{"compound": "MoPtPd", "system": "(110)-oriented slab, roughly 11 angstroms thick, using the ordered phase's crystallographic axes", "method": "HSEsol", "density of states N(E) averaged over approximately EF ± 0.2 eV [states/eV per atom]": 0.592}
{"compound": "NaCl-type uranium arsenide(001) surface", "system": "11.4 Å thick film", "method": "rVV10", "density of states N(E) averaged over approximately EF ± 0.2 eV [states/eV per atom]": 2.067, "electron spin polarization in an energy window around EF [%]": 75.44, "highest spin moment of any atom [μ_B]": 2.069}
{"compound": "Sn₅BiSe₆(010) surface", "space_group": "#12", "system": "12.4 Å thick film", "method": "hybrid DFT (HSE06)", "density of states N(E) averaged over approximately EF ± 0.2 eV [states/eV per atom]": 0.251}
{"compound": "RuNi₂Ga₃", "space_group": "#123", "method": "DFT-PBEsol", "density of states N(E) averaged over approximately EF ± 0.2 eV [states/eV per atom]": 0.394, "G_Hill [GPa]": 76.56, "polycrystalline Young's modulus (Hill) [GPa]": 202.4, "elastic constant C11 [GPa]": 254.4, "elastic constant C12 [GPa]": 163.0, "elastic constant C13 [GPa]": 142.9}
{"compound": "VMoRu(001) surface", "space_group": "#129", "system": "9.2 Å thick film", "method": "hybrid DFT (HSE06)", "density of states N(E) averaged over approximately EF ± 0.2 eV [states/eV per atom]": 0.511}
{"compound": "La₃Au₂Si₄(010) surface", "space_group": "#12", "system": "4.2 Å thick film", "method": "DFT (r2SCAN)", "density of states N(E) averaged over approximately EF ± 0.2 eV [states/eV per atom]": 0.428}
{"compound": "BaAuSn(112̄0) surface", "space_group": "#187", "system": "9.8 Å thick film", "method": "hybrid DFT (HSE06)", "density of states N(E) averaged over approximately EF ± 0.2 eV [states/eV per atom]": 0.430}
{"compound": "Mg₅Zr₄", "space_group": "#139", "method": "DFT (LDA)", "density of states N(E) averaged over approximately EF ± 0.2 eV [states/eV per atom]": 0.741}
{"compound": "FeNiSe₄", "space_group": "#12", "system": "freestanding sheet, number of layers: 2", "method": "DFT (LDA)", "density of states N(E) averaged over approximately EF ± 0.2 eV [states/eV per atom]": 0.702, "electron spin polarization in an energy window around EF [%]": -48.54, "highest spin moment of any atom [μ_B]": 1.406}
{"compound": "Ni2AuSn2Sb2", "space_group": "R-3m", "system": "(10-11) surface, 3.7 Å film", "method": "DFT-PBEsol", "density of states N(E) averaged over approximately EF ± 0.2 eV [states/eV per atom]": 0.550}
{"compound": "VW₄Si₃(100) surface", "space_group": "#140", "system": "9.6 Å thick film", "method": "DFT-PBEsol", "density of states N(E) averaged over approximately EF ± 0.2 eV [states/eV per atom]": 0.695}
{"compound": "V₄Mo₃", "space_group": "#166", "method": "rMS-RPBEl", "density of states N(E) averaged over approximately EF ± 0.2 eV [states/eV per atom]": 0.868}
{"compound": "ZrGa₂Al(100) surface", "space_group": "#119", "system": "7.7 Å thick film", "method": "r²SCAN+SOC", "density of states N(E) averaged over approximately EF ± 0.2 eV [states/eV per atom]": 0.495}
{"compound": "Pt2Cu13", "space_group": "P-1", "system": "(100) surface, 10.6 Å film", "method": "hybrid DFT (HSE06)", "density of states N(E) averaged over approximately EF ± 0.2 eV [states/eV per atom]": 0.252}
{"compound": "Ti2InN", "space_group": "R3m", "system": "(11-20) surface, 7.6 Å film", "method": "r²SCAN+SOC", "density of states N(E) averaged over approximately EF ± 0.2 eV [states/eV per atom]": 0.704}
{"compound": "Sc₅Ru₄In(101) surface", "space_group": "#123", "system": "6.3 Å thick film", "method": "HISS", "remark": "doubtful", "density of states N(E) averaged over approximately EF ± 0.2 eV [states/eV per atom]": 0.424}
{"compound": "HfGaAl(100) surface", "space_group": "#129", "system": "3.8 Å thick film", "method": "DFT (r2SCAN)", "remark": "doubtful", "density of states N(E) averaged over approximately EF ± 0.2 eV [states/eV per atom]": 0.853}
{"compound": "Pd₃Ag₄(010) surface", "space_group": "#71", "system": "7.9 Å thick film", "method": "hybrid DFT (HSE06)", "density of states N(E) averaged over approximately EF ± 0.2 eV [states/eV per atom]": 0.245}
{"compound": "Mn2RuSn", "space_group": "F-43m", "system": "(110) surface, 6.4 Å film", "method": "DFT (LDA)", "density of states N(E) averaged over approximately EF ± 0.2 eV [states/eV per atom]": 1.235, "electron spin polarization in an energy window around EF [%]": -2.19, "highest spin moment of any atom [μ_B]": 3.157}
{"compound": "La₃Fe₂N₃P₂(100) surface", "space_group": "#139", "system": "7.5 Å thick film", "method": "DFT (LDA)", "density of states N(E) averaged over approximately EF ± 0.2 eV [states/eV per atom]": 0.418}
{"compound": "MoCoGa", "space_group": "I4mm", "system": "(110) surface, 13.7 Å film", "method": "DFT (r2SCAN)", "density of states N(E) averaged over approximately EF ± 0.2 eV [states/eV per atom]": 0.525, "electron spin polarization in an energy window around EF [%]": -2.92, "highest spin moment of any atom [μ_B]": 1.576}
{"compound": "SrCaPdGa(110) surface", "space_group": "#38", "system": "10.7 Å thick film", "method": "r²SCAN+SOC", "density of states N(E) averaged over approximately EF ± 0.2 eV [states/eV per atom]": 0.643}
{"compound": "Ag₅Sn", "system": "(010)-oriented slab, roughly 9 Å in thickness, corresponding to a {110} face of the cubic parent", "method": "DFT (r2SCAN)", "density of states N(E) averaged over approximately EF ± 0.2 eV [states/eV per atom]": 0.239}
{"compound": "HfTiNbPd", "space_group": "P4mm", "system": "(110) surface, 6.9 Å film", "method": "DFT-PBEsol", "density of states N(E) averaged over approximately EF ± 0.2 eV [states/eV per atom]": 1.389}